Q: What does r²SCAN give for monoclinic CoFe<sub>6</sub>Mn<sub>3</sub>Ni<sub>5</sub> (Cm, No. 8) (remark: doubtful)?
A: The average volume per atom is 11.8 Å^3/atom.

Task: estimate the r²SCAN result for monoclinic IrSnTe<sub>4</sub> (C2/m, No. 12).
Answer: theoretical bandgap 0.00 eV

Q: What does N12 give for tetragonal AlRu<sub>3</sub>Ti<sub>2</sub> (P4/mmm, No. 123)?
A: The theoretical bandgap is 0.00 eV.

Task: estimate the GGA-PBEsol result for a (010)-oriented surface of orthorhombic ordered Hg<sub>0.6</sub>Zn<sub>0.4</sub>Se<sub>0.2</sub>Te<sub>0.8</sub> (Imm2, No. 44) (4.4-Å-thick slab).
Answer: IP 4.97 eV

Q: What does GGA-PBEsol give for tetragonal Au<sub>2</sub>CuTa (P4mm, No. 99)?
A: The average volume per atom is 15.7 Å^3/atom.

Q: What does HISS give for Mn at the Nb position in trigonal Ge<sub>2</sub>Nb (P3<sub>2</sub>12, No. 153) (1-in-9 replacement)?
A: The mean density of states in a window of roughly ±0.4 eV centred on E<sub>F</sub> is 0.266 states/eV per atom, the spin polarization around the Fermi energy is 4.91 % and the maximum atom-resolved spin moment is 4.069 μ_B.

Q: What does r²SCAN give for a neutral P antisite on the Al site in NiAs-type AlP (P6<sub>3</sub>/mmc, No. 194) (72-atom supercell, P-rich conditions) (remark: doubtful)?
A: The E<sub>f</sub> is 0.87 eV.

Q: What does GGA-PBEsol give for rhombohedral BaGe<sub>2</sub>Pd (R-3m, No. 166)?
A: The mean density of states in a window of roughly ±0.2 eV centred on E<sub>F</sub> is 0.357 states/eV per atom and the average electron speed at the Fermi level is 5.738 10⁵ m/s.

Task: estimate the r²SCAN result for monoclinic AlAs<sub>4</sub>BGa<sub>2</sub> (Cm, No. 8).
Answer: average volume per atom 20.3 Å^3/atom

Task: estimate the optPBE-vdW result for a (100)-oriented surface of orthorhombic SbSc<sub>2</sub>Se (Pnma, No. 62) (16.9-Å-thick slab).
Answer: mean density of states in a window of roughly ±0.2 eV centred on E<sub>F</sub> 0.590 states/eV per atom

Q: What does r²SCAN give for a neutral Nb vacancy defect in orthorhombic Al<sub>4</sub>NbNi<sub>2</sub>Ru<sub>3</sub> (Amm2, No. 38) (simulation box of 40 atoms)?
A: The mean density of states in a window of roughly ±0.4 eV centred on E<sub>F</sub> is 0.306 states/eV per atom.

Q: What does GGA-PBEsol give for a (100)-oriented surface of tetragonal Au<sub>2</sub>Pd<sub>5</sub>V (I4/mmm, No. 139) (7.9-Å-thick slab)?
A: The mean density of states in a window of roughly ±0.2 eV centred on E<sub>F</sub> is 0.817 states/eV per atom, the spin polarization around the Fermi energy is 32.43 % and the maximum atom-resolved spin moment is 0.661 μ_B.

Task: estimate the r²SCAN result for a (311)-oriented surface of Ag (12.2-Å-thick slab).
Answer: work function Φ 4.13 eV
In experiments on Ag (Fm-3m), the work function is 4.74 eV.

Task: estimate the r2SCAN+rVV10 result for P substituting for Sb in tetradymite-type Sb2SeTe2 (R-3m) (1 in 14).
Answer: cell parameter a 4.185 Å, unit-cell edge length c 30.60 Å, doped-site bond distance d<sub>avg</sub>, averaged over the 6 nearest neighbours 2.930 Å and volume change per atom -0.749 %

Q: What does HSE give for Ti substituting for Eu in EuBi2O4Br (P4/mmm) (1 in 4) (remark: doubtful: it includes the strain energy of another functional's geometry)?
A: The energy of substitution is 1.85 eV.

Q: What does r²SCAN give for a neutral Pb antisite on the Po site in cubic PbPo (Fm-3m, No. 225) (simulation box of 32 atoms)?
A: The average outward displacement of the defect's nearest neighbors is -0.016 Å and the maximum atomic displacement in the host lattice is 0.016 Å.

Q: What does MACE-MPA-0 (machine-learned potential) give for orthorhombic CdTe (Pbca, No. 61)?
A: The formation energy is -0.45 eV per atom.
In experiments on CdTe (sphalerite, F-43m), the formation enthalpy is -24.3 kcal/mol.

Task: estimate the r2SCAN+D3(BJ) result for Br at the Te position in monoclinic ISbTe (C2/m, No. 12) (1-in-12 replacement) (remark: doubtful).
Answer: energy of substitution 0.04 eV

Task: estimate the r2SCAN+SOC result for a neutral Sb vacancy defect (next to 1 Al and 3 Ga) in trigonal ordered Ga<sub>0.5</sub>Al<sub>0.5</sub>As<sub>0.25</sub>Sb<sub>0.75</sub> (P3m1, No. 156) (simulation box of 32 atoms).
Answer: mean density of states in a window of roughly ±0.4 eV centred on E<sub>F</sub> 0.090 states/eV per atom

Q: What does r2SCAN+rVV10 give for a (110)-oriented surface of tetragonal BiMnO<sub>4</sub> (I4<sub>1</sub>/amd, No. 141) (5.1-Å-thick slab)?
A: The IP is 5.79 eV.

Task: estimate the HSE result for tetragonal BiLa<sub>4</sub>Te<sub>7</sub> (P-4m2, No. 115) (remark: doubtful).
Answer: mean density of states in a window of roughly ±0.4 eV centred on E<sub>F</sub> 0.157 states/eV per atom

Task: estimate the GGA-PBEsol result for the (11-20) surface of La2FeSnO6 (R-3) (11.6 Å film) (remark: not the ground state).
Answer: electron affinity χ 3.98 eV

Task: estimate the HSE result for Cd at the In position (site 2 of 3) in monoclinic ordered In<sub>1.5</sub>Ga<sub>1.5</sub>BAs<sub>4</sub> (Pm, No. 6) (1-in-6 replacement).
Answer: theoretical energy gap between occupied and unoccupied states 0.000 eV

Q: What does WC give for a (110)-oriented surface of cubic GaSc<sub>2</sub>Zn (Fm-3m, No. 225) (9.3-Å-thick slab)?
A: The work function Φ is 3.31 eV.